HISS predicts that one incorporated water molecule, molecular or as an OH pair, in amorphous In-Zn-O with atomic ratio In:Zn = 1:3 (remark: a learned potential made the glass; not checked against measurements, and a related check on crystals missed; the sites that gave a value needn't be typical) has a standard deviation over sites beside voids of the energy as two hydroxyls minus that as the intact molecule of 0.18 eV.